Simulation summary

- T′-La2CuO4, copper-site palladium, substitution level 1/5: HSE06 (remark: doubtful: it includes the strain energy of another functional's geometry) substitution energy -0.2 eV
- LiP in P2_1/c, phosphorus-site tellurium (4-fold site), substitution level 1/32: MS1 (remark: doubtful: it includes the strain energy of another functional's geometry) substitution energy 1.3 eV
- In5GaAs4Sb2 in Pmm2, indium-site aluminum (site 1 of 5), substitution level 1/10: PET-OMat-S (machine-learned potential) substitution energy -0.3 eV
- ScCu5 in P6/mmm, copper-site silver (6-fold site), substitution level 1/30: PBEsol substitution energy 0.4 eV
- NaRuBi2O6 in R3, oxygen-site nitrogen (3-fold site), substitution level 1/18: PBEsol substitution energy 3.2 eV
- D03-ordered Fe3Al, iron-site scandium (next to 4 Al and 4 Fe), substitution level 1/24: r2SCAN (remark: doubtful) substitution energy 0.4 eV
- ZrCu4Al in F-43m, aluminum-site tin, substitution level 1/4: LDA (remark: doubtful: it includes the strain energy of another functional's geometry) substitution energy 0.8 eV
- TaNb2AlB8 in P6/mmm, W substituting for Ta, 1 in 4: r2SCAN substitution energy 1.8 eV
- modified-fluorite RuO2, ruthenium-site arsenic, substitution level 1/8: HSE06 substitution energy 0.6 eV
- Ga6PAs5 in Pm, arsenic-site tellurium (site 3 of 5), substitution level 1/10: HSE06 (remark: doubtful: it includes the strain energy of another functional's geometry) substitution energy 1.4 eV
- LaScP in I4/mmm, Y substituting for Sc, 1 in 10: r2SCAN+SOC (remark: doubtful: it includes the strain energy of another functional's geometry) substitution energy 0.4 eV
- Ta4W3Ir in Pmmm, tantalum-site niobium (next to 2 Ir and 6 W), substitution level 1/16: HSE06 substitution energy 0.2 eV
- Ti2In5 in P4/mbm, titanium-site vanadium, substitution level 1/8: PET-OMat-S (machine-learned potential) substitution energy 0.9 eV
- Mg5PdIn in P4/mmm, Cd substituting for In, 1 in 4: PBEsol substitution energy 0.2 eV
- 211 MAX phase Ta2AlC, tantalum-site lithium, substitution level 1/16: MACE-MPA-0 (machine-learned potential) substitution energy 1.8 eV
- Zr3SSe4Te in P3m1, sulfur-site arsenic, substitution level 1/4: r2SCAN+D3(BJ) substitution energy 2.2 eV
- W5Si3 in C2/c, Zr substituting for W (15-fold site), 1 in 20: PET-MAD-S 1.6 (machine-learned potential) substitution energy -1.1 eV
- Ba4GeP in Fddd, germanium-site silicon, substitution level 1/4: r2SCAN substitution energy 0.6 eV
- In2Ga3Sb5 in F222, gallium-site cadmium (site 2 of 2), substitution level 1/9: r2SCAN substitution energy 0.6 eV
- CrB-type ScSi in Cmcm, Ta substituting for Sc, 1 in 14: HSE06 substitution energy 0.9 eV
- LaZnIn in P6_3mc, zinc-site magnesium, substitution level 1/8: MS0 (remark: doubtful: it includes the strain energy of another functional's geometry) substitution energy 0.4 eV
- PbSn2ZnS4 in P1, zinc-site copper, substitution level 1/4: PET-OMat-S (machine-learned potential) substitution energy 1.3 eV
- Pt5AlSi in P4/mmm, aluminum-site zinc, substitution level 1/4: PET-MAD-S 1.6 (machine-learned potential) substitution energy 1.4 eV
- Cd4STe3 in Pmm2, tellurium-site chlorine (site 2 of 2), substitution level 1/12: HSE06 (remark: doubtful: it includes the strain energy of another functional's geometry) substitution energy 0.6 eV